compound	space group	case	method	remark	result	lab value
β-mercury sulfide	F-43m, no. 216	Pt at the Hg position (Pt(Hg)), 1/16 substitution	DFT (r2SCAN)	-	substitution energy E_sub 1.5 eV	-
ZrFe2OsB2	Cmmm, no. 65	-	MS-B86bl	-	cell volume per atom 11 Å3/atom	-
Mg4IrCu	P4/mmm	(101) surface, 9.1 Å film	DFT-PBEsol	-	surface energy 1.3 J m-2	-
NaLiMnS2	P1, no. 1	neutral vacancy on the Li sublattice (V(Li)), 30 atoms/cell	WC	doubtful	net spin magnetisation per cell 0.398 μB; largest single-site spin moment (m_max) 4.133 μB	-
Zr2Cu2GeSiSb2	P-4m2, no. 115	neutral vacancy on the Si sublattice (V(Si)), 32-atom supercell, referenced to the pure elements	SevenNet-l3i5 (machine-learned potential)	-	ΔEf 1.4 eV	-
La6CoRhC8	P-1	-	WC	doubtful: it includes the strain energy of another functional's geometry	E_f -0.2 eV/atom	-
CrRh3	P6_3/mmc, no. 194	Ni at the Cr position (Ni(Cr)), 16.7% Ni substitution	DFT-PBEsol	doubtful	net spin magnetisation per cell 1.848 μB	-
Hg3Zn2Se2Te3	Cm, no. 8	(010) surface plane, t_film = 4.3 Å	HSEsol	-	theoretical lowest direct bandgap 2.362 eV	-
CsKNaP	P-3m1, no. 164	(10-10) surface plane, t_film = 13.5 Å	r2SCAN+D3(BJ)	-	surface energy 0.5 J m-2	-
HfSn2S2Se4	-	neutral S vacancy in a sheet, 27-atom cell, from the pure elements	DFT (r2SCAN)	-	ΔEf 1.4 eV	-
gersdorffite-Pca21 (nickel arsenic sulfide)	-	(010) surface plane, t_film = 5.6 Å	DFT (r2SCAN)	-	average nearest-neighbour interatomic distance 2.305 Å; film thickness measured between the outermost atomic centers 4.063 Å; separation of the closest pair of atoms 2.303 Å	-
ScRu4Sn3	I4/mmm, no. 139	Al at the Sn position (Al(Sn)) (site 2 of 2), 1/12 substitution	MACE-MPA-0 (machine-learned potential)	-	substitution energy E_sub -0.8 eV	-
Ba3OS2	P-3m1, no. 164	-	hybrid DFT (HSE06)	-	theoretical widest DOS gap near the Fermi level EF 3.114 eV; theoretical gap between the highest occupied and lowest unoccupied levels 3.114 eV	-
antiperovskite Ca3SnO	-	Na at the Ca position (Na(Ca)), 8.33% Na substitution	hybrid DFT (HSE06)	-	theoretical widest DOS gap near the Fermi level EF 0.371 eV; theoretical gap between the highest occupied and lowest unoccupied levels 0.000 eV	-
NbNi4	Imma, no. 74	(001) surface plane, t_film = 6.1 Å	DFT (LDA)	doubtful: it includes the strain energy of another functional's geometry	surface energy 2.8 J m-2	-
hexagonal C40 titanium disilicide	-	(0001) surface plane, t_film = 6.5 Å	DFT (r2SCAN)	-	vacuum work function 3.8 eV	TiSi2 (Fddd): work function = 4 eV
Ag3Cu	R-3m, no. 166	-	DFT (r2SCAN)	-	cell volume per atom 16 Å3/atom	-
Cd4SnSe5	I4/mmm, no. 139	(100) surface plane, t_film = 8.0 Å	DFT (r2SCAN)	-	E_vac − E_CBM 4.0 eV	-
sodium yttrium oxide (NaYO2)	C2/c, no. 15	neutral vacancy on the O sublattice (V(O)) (6-fold site), 32-atom supercell, referenced to the pure elements	DFT-PBEsol	-	ΔEf 6.7 eV	-
D019 Fe3Ga	-	Ag at the Fe position (Ag(Fe)), 16.7% Ag substitution	DFT-PBEsol	-	average DOS within approximately ±0.4 eV of the Fermi level 0.670 states/eV per atom; spin polarisation in the vicinity of the Fermi level -34.51 %; net spin magnetisation per cell 10.97 μB; largest single-site spin moment (m_max) 2.300 μB	-
CoGa2	Cmcm, no. 63	(001) surface plane, t_film = 17.2 Å	hybrid DFT (HSE06)	doubtful: it includes the strain energy of another functional's geometry	surface energy 1.4 J m-2	-
CrSi4P4	P1, no. 1	neutral vacancy on the Si sublattice (V(Si)) (site 4 of 4), 36 atoms/cell	DFT-PBEsol	-	average DOS within approximately ±0.4 eV of the Fermi level 0.301 states/eV per atom; spin polarisation in the vicinity of the Fermi level -35.76 %; net spin magnetisation per cell 8.426 μB; largest single-site spin moment (m_max) 2.363 μB	-
Ti2VS3	P6322	-	DFT-PBEsol	-	cell volume per atom 14 Å3/atom	-
SrCuCo2F8	Cmmm	-	MVS	-	magnetization M 0.6 μB per atom	-
Ba2CaB2S6	C2/m, no. 12	(100) surface plane, t_film = 9.9 Å	PBEsol+D3	-	ionization potential 4.2 eV	-
YPtP	P-6m2, no. 187	(11-20) surface plane, t_film = 10.2 Å	WC	-	theoretical band gap 0.0 eV	-
InSiS3	P-31m	-	HSE06+D3	-	elastic tensor component C44 3.29 GPa; Poisson's ratio from the Hill-averaged bulk and shear moduli 0.268	-
LaPt6Ge3Si	P-6m2, no. 187	-	hybrid DFT (HSE06)	-	average DOS within approximately ±0.4 eV of the Fermi level 0.293 states/eV per atom	-
Ti4MnSe8	F-43m, no. 216	-	DFT-PBEsol	-	elastic tensor component C44 23.23 GPa; largest single-site spin moment (m_max) 3.928 μB; Poisson's ratio from the Hill-averaged bulk and shear moduli 0.352; polycrystalline longitudinal sound velocity 3.861 km s⁻¹; polycrystalline transverse sound velocity 1.846 km s⁻¹; Debye temperature (elastic) 222.5 K	-
Sr5Tl3	Fmmm	neutral H interstitial, 32-atom cell	DFT (r2SCAN)	-	average DOS within approximately ±0.4 eV of the Fermi level 0.980 states/eV per atom	-
TaAl6	I4/mmm	-	EAM (force field)	doubtful: it relaxed to a cell whose proportions differ from the given one's by over 8%	Hill-averaged shear modulus GH 13.03 GPa; Hill Young's modulus EH 36.42 GPa; elastic tensor component C11 155.3 GPa; elastic tensor component C12 43.88 GPa; elastic tensor component C13 54.30 GPa; elastic tensor component C33 46.15 GPa	-
In2HfO5	Cmcm	(001) surface, 16.1 Å film	vdW-DF-cx	-	theoretical band gap 2.1 eV	-